Q: What does PBEsol + a Boltzmann size-effect model give for TaIr (Pmma) ((010) top surface, current in that plane and perpendicular to [001], single crystal with fully diffuse surfaces) (remark: not checked against measurements; its bulk resistivity comes from a calculation that missed its lab check; the lattice has imaginary phonons at 295 K in one or more functionals)?
A: The ρ(295 K) of a square wire, w = h = 5 nm is 65.6 micro-ohm cm, the ρ(295 K) of a square wire, w = h = 10 nm is 55.2 micro-ohm cm and the ρ(295 K) of a square wire, w = h = 20 nm is 50.0 micro-ohm cm.

Task: estimate the r2SCAN + a Boltzmann size-effect model result for LuCu2 (Imma) ((100) top surface, current in that plane and perpendicular to [010], single crystal with fully diffuse surfaces) (remark: not checked against measurements; its bulk resistivity comes from a calculation that missed its lab check).
Answer: ρ(295 K) of a square wire, w = h = 5 nm 62.8 micro-ohm cm, ρ(295 K) of a square wire, w = h = 10 nm 44.1 micro-ohm cm and ρ(295 K) of a square wire, w = h = 20 nm 34.8 micro-ohm cm

Q: What does r2SCAN + a Boltzmann size-effect model give for Lu2Ni2Al (Immm) ((001) top surface, current in that plane and perpendicular to [100], single crystal with fully diffuse surfaces) (remark: not checked against measurements; its bulk resistivity comes from a calculation that missed its lab check)?
A: The ρ(295 K) of a square wire, w = h = 5 nm is 116 micro-ohm cm, the ρ(295 K) of a square wire, w = h = 10 nm is 79.5 micro-ohm cm and the ρ(295 K) of a square wire, w = h = 20 nm is 61.0 micro-ohm cm.

Q: What does r2SCAN + a Boltzmann size-effect model give for MoCo2B4 (Immm) ((101) top surface, current in that plane and perpendicular to [010], single crystal with fully diffuse surfaces) (remark: not checked against measurements; its bulk resistivity comes from a calculation that missed its lab check)?
A: The ρ(295 K) of a square wire, w = h = 5 nm is 65.1 micro-ohm cm, the ρ(295 K) of a square wire, w = h = 10 nm is 40.0 micro-ohm cm and the ρ(295 K) of a square wire, w = h = 20 nm is 27.2 micro-ohm cm.

Q: What does r2SCAN + a Boltzmann size-effect model give for Ca2Pt2Cd (Immm) ((011) top surface, current in that plane and perpendicular to [100], single crystal with fully diffuse surfaces) (remark: not checked against measurements; its bulk resistivity comes from a calculation that missed its lab check)?
A: The ρ(295 K) of a square wire, w = h = 5 nm is 45.6 micro-ohm cm, the ρ(295 K) of a square wire, w = h = 10 nm is 29.4 micro-ohm cm and the ρ(295 K) of a square wire, w = h = 20 nm is 21.0 micro-ohm cm.

Task: estimate the RPBE + a Boltzmann size-effect model result for Lu2Au2In (P4/mbm) ((100) top surface, current in that plane and perpendicular to [001], single crystal with fully diffuse surfaces) (remark: not checked against measurements; its bulk resistivity comes from a calculation that missed its lab check; the phonons aren't converged; the lattice has imaginary phonons at 295 K in one or more functionals).
Answer: ρ(295 K) of a square wire, w = h = 5 nm 89.4 micro-ohm cm, ρ(295 K) of a square wire, w = h = 10 nm 71.9 micro-ohm cm and ρ(295 K) of a square wire, w = h = 20 nm 63.2 micro-ohm cm